First-principles data

| compound | case | functional | remark | vacuum-level shift upon adsorption (vs. the adsorbate-free surface) [eV] |
|---|---|---|---|---|
| amorphous SiO2 with 4.1 Si-CH3 groups/nm² | reacted AlEt3 (split into C4H10Al (on O) and C2H5 (on Si)), coverage 0.69 per nm² | r2SCAN on r2SCAN+rVV10 geometries | one small patch, and a learned potential made the glass; other products may be lower | -0.21 |